## wurtzite AlN, defect pair of Zn replacing Al and Zn replacing Al, charge +1, spin 3/2, about Cs symmetry, nucleus: N with 2 Al at 1.86 to 1.92 Å and 2 Zn at 1.99 Å, 3.27 Å from the atom with the most spin
r2SCAN on HSE06 geometries results
quadrupolar coupling constant CQ for nitrogen-14: 3.57 MHz
integrated spin magnetization in the atom's Voronoi volume: 0.487 electrons

## wurtzite GaN, defect pair of a N interstitial and Fe replacing Ga, charge +1, spin 5/2, about C1 symmetry, nucleus: N with 1 N at 1.25 Å, 2 Ga at 2.01 to 2.09 Å and 1 Fe at 2.03 Å, part of the defect, 2.03 Å from the atom with the most spin
r2SCAN on HSE06 geometries results
remark: a state with opposed spins is lower; not HSE06's ground state
quadrupolar coupling constant CQ for nitrogen-14: -0.94 MHz
integrated spin magnetization in the atom's Voronoi volume: 0.182 electrons